Task: estimate the DFT (PBE) result for InNbO4 (Cmmm) (+2.4% biaxial strain in the (010) plane).
Answer: strain energy E<sub>s</sub> 22.59 meV/atom and avg. in-plane stress (+ = tension) 11.01 GPa

Task: estimate the CHGNet 0.3.0 (machine-learned potential) result for SnAu<sub>2</sub>La<sub>2</sub>As (P-6m2) ((0001)-plane biaxial strain: -1%).
Answer: strain energy E<sub>s</sub> 1.505 meV/atom and avg. in-plane stress (+ = tension) -0.938 GPa

Task: estimate the PET-OMAD-S (machine-learned potential) result for Cd2Zn6S6TeSe (Pm) (+3% biaxial strain in the (100) plane, other dimensions held).
Answer: strain energy E<sub>s</sub> 17.75 meV/atom and avg. in-plane stress (+ = tension) 4.033 GPa

Q: What does PET-OMAD-S (machine-learned potential) give for 3C-silicon carbide ([001] axis strained uniaxially by -0.5%)?
A: The strain energy E<sub>s</sub> is 0.228 meV/atom and the tension-positive uniaxial stress is -1.447 GPa.

Task: estimate the DFT (PBE) result for alpha-germanium monotelluride (R3m) ((0001) plane strained biaxially by +1.6%, remaining dimensions unchanged).
Answer: strain energy E<sub>s</sub> 4.118 meV/atom and avg. in-plane stress (+ = tension) 1.604 GPa

Task: estimate the PET-OMAD-S+D3(BJ) (machine-learned potential) result for rhombohedral LaGaO3 (R-3c) (+1.2% biaxial strain in the (0001) plane).
Answer: strain energy E<sub>s</sub> 3.524 meV/atom and avg. in-plane stress (+ = tension) 3.633 GPa

Q: What does DFT (PBE) give for Ga<sub>2</sub>BeO<sub>4</sub> (P2<sub>1</sub>/m) ((001)-plane biaxial strain: +2.4%)?
A: The strain energy E<sub>s</sub> is 8.504 meV/atom and the avg. in-plane stress (+ = tension) is 4.805 GPa.

Q: What does r2SCAN meta-GGA give for ordered SrZr<sub>0.5</sub>Ti<sub>0.5</sub>O<sub>3</sub> (I4/m) ([001] axis strained uniaxially by -0.5%)?
A: The strain energy E<sub>s</sub> is 0.291 meV/atom and the tension-positive uniaxial stress is -1.472 GPa.

Q: What does PET-OMat-S+D3(BJ) (machine-learned potential) give for ZnTiWO6 (Cm) (-1% uniaxial strain along [100])?
A: The strain energy E<sub>s</sub> is 0.553 meV/atom and the tension-positive uniaxial stress is -1.478 GPa.

Q: What does PET-OMAD-S (machine-learned potential) give for WNbO<sub>4</sub> (Cmmm) (+1.6% uniaxial deformation along [010], cell otherwise fixed)?
A: The strain energy E<sub>s</sub> is 5.440 meV/atom and the tension-positive uniaxial stress is 9.226 GPa.

Task: estimate the MACE-MPA-0+D3(BJ) (machine-learned potential) result for In2AlN3 (P3m1) (-1% biaxial strain in the (0001) plane).
Answer: strain energy E<sub>s</sub> 2.119 meV/atom and avg. in-plane stress (+ = tension) -2.484 GPa

Q: What does BKS (force field) give for quartz (silicon dioxide) (P3<sub>1</sub>21) ([0001] axis strained uniaxially by +1%)?
A: The strain energy E<sub>s</sub> is 0.404 meV/atom and the tension-positive uniaxial stress is 1.006 GPa.

Q: What does PET-OMAD-S (machine-learned potential) give for wurtzite zinc(II) selenide ([0001] axis strained uniaxially by +1%)?
A: The strain energy E<sub>s</sub> is 0.736 meV/atom and the tension-positive uniaxial stress is 1.038 GPa.

Q: What does PET-MAD-S 1.6 (machine-learned potential) give for WIrO<sub>5</sub> (Amm2) ([010] axis strained uniaxially by -2%)?
A: The strain energy E<sub>s</sub> is 6.050 meV/atom and the tension-positive uniaxial stress is -7.509 GPa.

Task: estimate the CHGNet 0.3.0 (machine-learned potential) result for baddeleyite-type TiO2 (P21/c) (+4.5% shear strain between [001] and [010]).
Answer: strain energy E<sub>s</sub> 1.736 meV/atom and τ 1.251 GPa

Q: What does GFN1-xTB (tight binding) give for 2H-gallium(III) phosphide ((11-20)-plane biaxial strain: +3%)?
A: The strain energy E<sub>s</sub> is 17.41 meV/atom and the avg. in-plane stress (+ = tension) is 3.972 GPa.